When the (10-10) surface of PdCu (space group R-3m) (9.3 Å film) is calculated with r2SCAN, the mean nearest-neighbour (NN) spacing is 2.551 angstrom, the slab thickness d between the centres of the outermost atoms is 8.352 angstrom and the minimum interatomic distance is 2.463 angstrom. We ran r2SCAN on the (100) face of orthorhombic ordered Mn$_2$Ga$_{0.5}$Al$_{0.5}$ (space group Cmmm) (5.8 Å thick layer) and found that its mean nearest-neighbour (NN) spacing is 2.447 angstrom, its slab thickness d between the centres of the outermost atoms is 5.410 angstrom and its minimum interatomic distance is 2.420 angstrom. We ran r2SCAN on the (010) face of orthorhombic C1 Hf3 N2 Nb1 (space group Imm2) (9.0 Å thick layer) and found that its mean nearest-neighbour (NN) spacing is 2.176 angstrom, its slab thickness d between the centres of the outermost atoms is 7.090 angstrom and its minimum interatomic distance is 2.095 angstrom. We ran r2SCAN on the (110) face of tetragonal Fe5 Pd4 Pt1 (space group P4/mmm) (7.6 Å thick layer) and found that its mean nearest-neighbour (NN) spacing is 2.599 angstrom, its slab thickness d between the centres of the outermost atoms is 5.787 angstrom and its minimum interatomic distance is 2.566 angstrom. We ran r2SCAN on the (010) face of monoclinic Sb6 Sc5 Zr1 (space group C2/m) (6.1 Å thick layer) and found that its mean nearest-neighbour (NN) spacing is 2.877 angstrom, its slab thickness d between the centres of the outermost atoms is 4.445 angstrom and its minimum interatomic distance is 2.809 angstrom. When the (010) face of monoclinic Cd3 Pb1 S4 (space group Cm) (4.2 Å thick layer) is calculated with HSE06, the mean nearest-neighbour (NN) spacing is 2.490 angstrom, the slab thickness d between the centres of the outermost atoms is 3.083 angstrom and the minimum interatomic distance is 2.450 angstrom. We ran PBEsol on the (100) face of tetragonal Au2 Ho1 Si2 (space group I4/mmm) (8.5 Å thick layer) and found that its mean nearest-neighbour (NN) spacing is 2.549 angstrom, its slab thickness d between the centres of the outermost atoms is 6.638 angstrom and its minimum interatomic distance is 2.318 angstrom. We ran HSE06 on the (100) face of tetragonal Ag1 Se2 Y1 (space group P-42$_1$m) (16.6 Å thick layer) and found that its mean nearest-neighbour (NN) spacing is 2.672 angstrom, its slab thickness d between the centres of the outermost atoms is 16.66 angstrom and its minimum interatomic distance is 2.518 angstrom. We ran r2SCAN on the (001) face of tetragonal Cu5 Pt4 (space group I4/mmm) (5.7 Å thick layer) and found that its mean nearest-neighbour (NN) spacing is 2.551 angstrom, its slab thickness d between the centres of the outermost atoms is 3.832 angstrom and its minimum interatomic distance is 2.535 angstrom. When the (100) face of tetragonal Co3 Mn4 Ni1 (space group I4/mmm) (4.0 Å thick layer) is calculated with r2SCAN, the mean nearest-neighbour (NN) spacing is 2.433 angstrom, the slab thickness d between the centres of the outermost atoms is 2.163 angstrom and the minimum interatomic distance is 2.396 angstrom. When the (110) surface of V5RhPt4 (space group P4/mmm) (7.6 Å film) is calculated with r2SCAN, the mean nearest-neighbour (NN) spacing is 2.582 angstrom, the slab thickness d between the centres of the outermost atoms is 5.682 angstrom and the minimum interatomic distance is 2.477 angstrom. We ran r2SCAN on the (001) face of tetragonal As2 Ni4 Sc1 (space group P4$_2$/mnm) (9.3 Å thick layer) and found that its mean nearest-neighbour (NN) spacing is 2.374 angstrom, its slab thickness d between the centres of the outermost atoms is 7.712 angstrom and its minimum interatomic distance is 2.266 angstrom. When a slab cut parallel to the (110) plane of As1 Rh1 Ti1 (about 8 Å thick, orientation given in the ordered crystal's axes, with antimony in place of the outermost arsenic) is calculated with PBEsol, the mean nearest-neighbour (NN) spacing is 2.488 angstrom, the out-of-plane distance between the outermost atoms is 6.930 angstrom and the separation between a replacement atom and the closest atom in the rest of the thin film is 2.697 angstrom. We ran r2SCAN on the (0001) surface of TaIr3 (space group R-3m) (11.1 Å film) and found that its mean nearest-neighbour (NN) spacing is 2.668 angstrom, its slab thickness d between the centres of the outermost atoms is 8.849 angstrom and its minimum interatomic distance is 2.626 angstrom. We ran PBEsol on the (10-11) face of rhombohedral C1 Cr2 Rh2 (space group R-3m) (4.7 Å thick layer) and found that its mean nearest-neighbour (NN) spacing is 2.147 angstrom, its slab thickness d between the centres of the outermost atoms is 3.583 angstrom and its minimum interatomic distance is 1.895 angstrom. When a slab cut parallel to the (100) plane of As1 Sn1 (thickness ~8 Å, Ga replacing the outermost Sn atoms) is calculated with PBEsol, the mean nearest-neighbour (NN) spacing is 2.500 angstrom, the out-of-plane distance between the outermost atoms is 6.425 angstrom and the separation between a replacement atom and the closest atom in the rest of the thin film is 2.421 angstrom. We ran HSE06 on the (010) surface of SnZrS3 (space group Pnma) (3.7 Å film) and found that its mean nearest-neighbour (NN) spacing is 2.428 angstrom, its slab thickness d between the centres of the outermost atoms is 2.796 angstrom and its minimum interatomic distance is 2.371 angstrom. When the (100) surface of HfAgZn (space group I4mm) (7.6 Å film) is calculated with r2SCAN, the mean nearest-neighbour (NN) spacing is 2.723 angstrom, the slab thickness d between the centres of the outermost atoms is 6.518 angstrom and the minimum interatomic distance is 2.668 angstrom. We ran HSE06 on the (100) face of tetragonal Al1 Ga1 Se4 Sr1 (space group P4/nbm) (7.7 Å thick layer) and found that its mean nearest-neighbour (NN) spacing is 2.508 angstrom, its slab thickness d between the centres of the outermost atoms is 6.647 angstrom and its minimum interatomic distance is 2.381 angstrom. When the (010) face of monoclinic ordered CuTe$_{0.5}$Se$_{1.5}$ (space group Cc) (11.4 Å thick layer) is calculated with r2SCAN, the mean nearest-neighbour (NN) spacing is 2.397 angstrom, the slab thickness d between the centres of the outermost atoms is 10.36 angstrom and the minimum interatomic distance is 2.330 angstrom. We ran r2SCAN on the (100) face of tetragonal Hf1 Mg1 Sc1 (space group P4/nmm) (11.1 Å thick layer) and found that its mean nearest-neighbour (NN) spacing is 3.067 angstrom, its slab thickness d between the centres of the outermost atoms is 9.904 angstrom and its minimum interatomic distance is 2.936 angstrom. We ran r2SCAN on the (111) face of cubic B1 Pd6 Zn2 (space group Fm-3m) (18.3 Å thick layer) and found that its mean nearest-neighbour (NN) spacing is 2.200 angstrom, its slab thickness d between the centres of the outermost atoms is 16.09 angstrom and its minimum interatomic distance is 2.027 angstrom. We ran r2SCAN on the (001) surface of IrIn2O6 (space group P42/mnm) (4.9 Å film) and found that its mean nearest-neighbour (NN) spacing is 1.963 angstrom, its slab thickness d between the centres of the outermost atoms is 2.964 angstrom and its minimum interatomic distance is 1.902 angstrom. When the (110) face of monoclinic Cr5 Mn1 (space group C2/m) (10.6 Å thick layer) is calculated with PBEsol, the mean nearest-neighbour (NN) spacing is 2.304 angstrom, the slab thickness d between the centres of the outermost atoms is 9.439 angstrom and the minimum interatomic distance is 2.180 angstrom. When the (100) face of tetragonal Cu2 In1 Lu2 (space group P4/mbm) (3.6 Å thick layer) is calculated with r2SCAN, the mean nearest-neighbour (NN) spacing is 2.673 angstrom, the slab thickness d between the centres of the outermost atoms is 2.204 angstrom and the minimum interatomic distance is 2.587 angstrom. We ran PBEsol on a slab cut parallel to the (100) plane of Co3 Ru2 (thickness ≈ 11 Å, indexed as {211} in the underlying cubic cell, Fe substituted for the outermost Ru) (remark: doubtful) and found that its mean nearest-neighbour (NN) spacing is 2.425 angstrom, its out-of-plane distance between the outermost atoms is 9.717 angstrom and its separation between a replacement atom and the closest atom in the rest of the thin film is 2.335 angstrom. When the (100) face of tetragonal As2 Ni2 U1 (space group P4/nmm) (8.3 Å thick layer) is calculated with PBEsol, the mean nearest-neighbour (NN) spacing is 2.409 angstrom, the slab thickness d between the centres of the outermost atoms is 6.952 angstrom and the minimum interatomic distance is 2.303 angstrom. When the (010) face of monoclinic Lu2 O7 Si2 (space group P2$_1$/c) (5.3 Å thick layer) is calculated with HSE06, the mean nearest-neighbour (NN) spacing is 1.719 angstrom, the slab thickness d between the centres of the outermost atoms is 4.110 angstrom and the minimum interatomic distance is 1.611 angstrom. We ran r2SCAN on the (10-10) face of hexagonal Al1 Hf1 Ni1 (space group P-62m) (17.7 Å thick layer) and found that its mean nearest-neighbour (NN) spacing is 2.528 angstrom, its slab thickness d between the centres of the outermost atoms is 16.42 angstrom and its minimum interatomic distance is 2.406 angstrom. When the (11-20) face of trigonal Ca3 S1 Te2 (space group P-3m1) (6.4 Å thick layer) is calculated with HSE06, the mean nearest-neighbour (NN) spacing is 2.964 angstrom, the slab thickness d between the centres of the outermost atoms is 4.719 angstrom and the minimum interatomic distance is 2.775 angstrom. When the (110) face of tetragonal Be1 N2 O1 Sr3 (space group P4/mmm) (5.3 Å thick layer) is calculated with HSE06, the mean nearest-neighbour (NN) spacing is 2.041 angstrom, the slab thickness d between the centres of the outermost atoms is 2.787 angstrom and the minimum interatomic distance is 1.553 angstrom. We ran r2SCAN+rVV10 on a two-dimensional (2D) nanosheet of trigonal Co2 Ni1 Te6 (space group P-31m) (thickness of 2 layers) and found that its mean nearest-neighbour (NN) spacing is 2.530 angstrom, its out-of-plane distance between the outermost atoms is 8.306 angstrom and its average spacing between adjacent layers is 5.601 angstrom.